According to r²SCAN's bands with HSE06's correction to the gap (with spin-orbit coupling), GaGe2Te (R3m) (temperature: 300, doping: 20) has a theoretical bandgap including spin-orbit coupling (negative if the bands overlap) of 0.77 eV.